Cu2Mg8Pt in No. 12; DFT (r2SCAN); ΔEf -0.22 eV atom⁻¹
KAgP2O6 in P21/c; r2SCAN shifted to the HSE06 gap; static refractive index n(0) 1.59; electronic contribution to the dielectric constant 2.54; 589 nm refractive index 1.61; optical anisotropy Δn in the long-wavelength limit 0.023; birefringence at 589 nm 0.023; V-number 69
Co2GaNNi in No. 123; DFT (r2SCAN); bulk modulus B0 218 GPa
GaNb3Si in No. 65; DFT (r2SCAN); Ga–Ga nearest-neighbor distance 2.43 Å; Si–Si nearest-neighbor distance 2.43 Å; distance between the nearest niobium and silicon atoms 2.56 Å; distance between the nearest niobium and gallium atoms 2.64 Å